Computed values

Q: What does optB88-vdW//r²SCAN+rVV10 give for the reaction Ru(EtCp)2 → C14H17Ru* + H* (by C-H scission; Ru(EtCp)2 = bis(ethylcyclopentadienyl)ruthenium) at a full inhibitor layer of ethanol (bound by EtOH → C2H5O* + ½ H2; 6.7 per nm²), less one molecule per cell, on W (110), bare (1.48 nm² of surface per supercell) (remark: not checked against measurements; the reference layer relaxed to a lower form)?
A: The E$_{TS}$ − E(separated reactants) is 0.95 eV, the ΔE‡ (from the adsorbed state) is 1.69 eV, the increase in TS energy caused by the inhibitor, relative to the uninhibited surface, each at its best site is 4.07 eV and the ΔE, separated reactants → adsorbed products is 0.28 eV.

Q: What does a collision-limit estimate on ωB97M(2)//PBE0-D3(BJ) give for the gas-phase reaction SnH3(CF3) → SnH2(CF3) + H (remark: not checked against measurements)?
A: The log10 k$_{∞}$ (s⁻¹), upper bound, 200 °C is -18.2, the log10 k$_{∞}$ (s⁻¹), upper bound, 300 °C is -12.0 and the log10 k$_{∞}$ (s⁻¹), upper bound, 400 °C is -7.6.